Calculations on AlB2-type yttrium diboride (space group P6/mmm) (r2SCAN-optimized geometry) with LAK + Boltzmann transport with a constant relaxation time (remark: the same calculation in r2SCAN missed its lab check on Hall coefficients for a constant mean free path; the mean Hall coefficient's sign depends on the scattering that is assumed) yield an ordinary Hall coefficient R0 at 295 K in a weak field parallel to a (negative for electron-like carriers) of 1.59 ×10⁻¹⁰ m³/C, a low-field ordinary Hall coefficient RH at 295 K for B ∥ c of -0.715 ×10⁻¹⁰ m³/C and a direction-averaged ordinary low-field Hall coefficient RH at 295 K (negative for electrons) of 0.823 ×10⁻¹⁰ m³/C.
Calculations on gamma-MoNi3 (after r2SCAN structural relaxation, unit cell with a < c < b) with r²SCAN + Boltzmann transport with a constant mean free path (remark: this method missed its lab check; a component's sign depends on the scattering that is assumed; so anisotropic that a polycrystal's value can lie far from the mean) yield an ordinary Hall coefficient R0 at 295 K in a weak field parallel to a (negative for electron-like carriers) of 0.521 ×10⁻¹⁰ m³/C, an ordinary RH (B ∥ b, B → 0, 295 K) of 1.61 ×10⁻¹⁰ m³/C, a low-field ordinary Hall coefficient RH at 295 K for B ∥ c of -0.069 ×10⁻¹⁰ m³/C and a direction-averaged ordinary low-field Hall coefficient RH at 295 K (negative for electrons) of 0.689 ×10⁻¹⁰ m³/C.